First-principles data

Calculations on monoclinic HfPtLi₄O₆ (space group C2) with r2SCAN shifted to the HSE06 gap yield a refractive index n for 589 nm light polarised normal to (001) of 2.06, a n_a(589 nm) of 2.16 and a n (E ∥ b, λ = 589 nm) of 2.16.